DFT results

Task: estimate the HSE06@PBE result for the hafnium silicate (010) surface (space group #65) (9.8 Å thick).
Answer: calculated minimum direct band gap 3.046 eV

Q: What does HSE06@PBE give for Al$_2$InAs$_2$Sb (space group #44)?
A: The calculated minimum direct band gap is 1.321 eV.

Task: estimate the PW91 result for the (10-10) surface of Al2GaB3N3P3 (space group P31m) (4.8 Å film).
Answer: calculated minimum direct band gap 1.570 eV

Task: estimate the HSE06@PBE result for the magnesium metasilicate (100) surface (space group #12) (10.3 Å thick).
Answer: calculated minimum direct band gap 5.038 eV
In experiments on bulk MgSiO3 (enstatite, Pbca), the band gap is 8.8 eV (300 K, normal-incidence specular reflectance).

Q: What does PBE give for a nanosheet of MoWO$_6$ (space group #6) (layer count 1)?
A: The calculated minimum direct band gap is 2.126 eV.

Task: estimate the r2SCAN result for the (010) surface of Al2InGa3Sb6 (space group Cm) (13.1 Å film).
Answer: calculated minimum direct band gap 1.024 eV

Task: estimate the PBE result for the AlGa$_2$As$_2$Sb (100) surface (space group #119) (4.2 Å thick).
Answer: calculated minimum direct band gap 1.041 eV

Task: estimate the HSE03 result for the Ti$_2$LaKO$_6$ (100) surface (space group #121) (5.5 Å thick).
Answer: calculated minimum direct band gap 4.488 eV

Q: What does RPBE give for InSc$_5$N$_6$ (space group #12)?
A: The calculated minimum direct band gap is 1.296 eV.

Task: estimate the HSE06@PBE result for the (0001) surface of corundum-type In2O3 (space group R-3c) (4.8 Å film).
Answer: calculated minimum direct band gap 2.659 eV
Measurements on bulk In2O3 (cubic, Ia-3) find a band gap of 2.8 eV (direct).

Q: What does PBEsol give for the TlKCl$_2$ (10$\bar{1}$0) surface (space group #164) (3.7 Å thick)?
A: The calculated minimum direct band gap is 3.366 eV.

Task: estimate the HSE06@PBE result for the Na$_2$PS$_3$ (110) surface (space group #12) (11.1 Å thick).
Answer: calculated minimum direct band gap 4.316 eV